Ba2ScAlTe5 (space group Cmc21) by r2SCAN+rVV10 and r2SCAN (remark: signs depend on the cell's orientation) => piezoelectric stress constant (e<sub>15</sub>) 0.06 C m⁻², piezoelectric stress constant (e<sub>24</sub>) -0.02 C m⁻², piezoelectric stress constant (e<sub>31</sub>) 0.03 C m⁻², piezoelectric stress constant (e<sub>32</sub>) 0.36 C m⁻², piezoelectric stress constant (e<sub>33</sub>) -0.14 C m⁻²
51R-SiC (space group R3m) by r²SCAN (remark: signs depend on the cell's orientation) => piezoelectric stress constant (e<sub>15</sub>) 0.02 C m⁻², piezoelectric stress constant (e<sub>22</sub>) 0.00 C m⁻², piezoelectric stress constant (e<sub>31</sub>) -0.01 C m⁻², piezoelectric stress constant (e<sub>33</sub>) 0.05 C m⁻²